Simulation summary

Crystal  Symmetry  System  Method  Remark  Result
In$_{2}$SbAs  P$\bar{4}$m2  under biaxial strain of +3% in the (001) plane  DFT-PBEsol  doubtful  E$_{strain}$ 9.347 meV atom⁻¹
Al4As3Sb  Pmm2  -2.4% biaxial strain in the (100) plane, other dimensions held  DFT-PBE  -  E$_{strain}$ 14.55 meV atom⁻¹; average in-plane stress (tensile positive) -4.010 GPa
Te  Pm-3m  +2% biaxial strain in the (001) plane  PET-MAD-S 1.6 (machine-learned potential)  -  E$_{strain}$ 7.596 meV atom⁻¹; average in-plane stress (tensile positive) 1.788 GPa
ZnCdO$_{2}$  P3m1  under biaxial strain of -1.5% in the (0001) plane  DFT-PBEsol  -  E$_{strain}$ 3.020 meV atom⁻¹; average in-plane stress (tensile positive) -2.195 GPa
CuCo  P3m1  under biaxial strain of -1.5% in the (0001) plane  MACE-MPA-0 (machine-learned potential)  -  E$_{strain}$ 6.370 meV atom⁻¹; average in-plane stress (tensile positive) -6.210 GPa
SnSi3Ge4  Cm  +0.8% biaxial strain in the (001) plane  DFT-r2SCAN  -  E$_{strain}$ 1.634 meV atom⁻¹; average in-plane stress (tensile positive) 1.408 GPa
HfTi3O8  C2/m  +1.2% biaxial strain in the (001) plane  DFT-PBEsol  -  E$_{strain}$ 3.107 meV atom⁻¹; average in-plane stress (tensile positive) 3.855 GPa
TiV2NbO8  Cmmm  +1.2% biaxial strain in the (100) plane  MACE-MPA-0 (machine-learned potential)  -  E$_{strain}$ 4.039 meV atom⁻¹; average in-plane stress (tensile positive) 4.740 GPa
Co$_{7}$Cu  P4/mmm  under biaxial strain of -0.5% in the (001) plane  MACE-MPA-0 (machine-learned potential)  -  E$_{strain}$ 0.419 meV atom⁻¹; average in-plane stress (tensile positive) -1.234 GPa
ZrTi2SnS8  C2/m  +3% uniaxial strain along [100]  GFN1-xTB (tight binding)  doubtful: it relaxed to a cell whose proportions differ from the given one's by over 8%  E$_{strain}$ 1.272 meV atom⁻¹; uniaxial normal stress (compression negative) 0.907 GPa
Cr$_{2}$MnO$_{4}$  I4$_{1}$md  +3% (100) biaxial strain, out-of-plane dimension fixed  rigid-ion Morse (force field)  doubtful  E$_{strain}$ 22.11 meV atom⁻¹; average in-plane stress (tensile positive) 10.12 GPa
Rh$_{5}$B$_{4}$  P6$_{3}$/mmc  -2% strain applied along the [11$\bar{2}$0] axis  DFT-PBEsol  -  E$_{strain}$ 2.641 meV atom⁻¹; uniaxial normal stress (compression negative) -3.896 GPa